{"compound": "monoclinic ZrO2", "space_group": "P21/c", "system": "Be on Zr's site, charge -1, spin 1/2, about C1 symmetry, nucleus: Zr with 7 O at 2.03 to 2.38 Å, 2.12 Å from the atom with the most spin", "method": "r²SCAN on HSE06 geometries", "remark": "this charge is never the stable one", "CQ(⁹¹Zr) [MHz]": -34.4, "Voronoi atomic spin population ρ [electrons]": -0.015}
{"compound": "ordered Hf0.5Zr0.5O2", "space_group": "Pc, no. 7", "system": "H-Sc pair (H(i)–Sc(Hf)), polar orthorhombic phase, Hf and Zr in alternate (001) planes, charge +1, spin 1/2, about C1 symmetry, nucleus: Zr with 7 O at 2.02 to 2.28 Å, 2.28 Å from the atom with the most spin", "method": "HSE06", "CQ(⁹¹Zr) [MHz]": -35.7, "asymmetry parameter η": 0.30, "Voronoi atomic spin population ρ [electrons]": -0.009, "s-projected spin magnetization within the atom's PAW sphere [electrons]": -0.002, "d-orbital spin population in the atom's PAW sphere [electrons]": -0.007}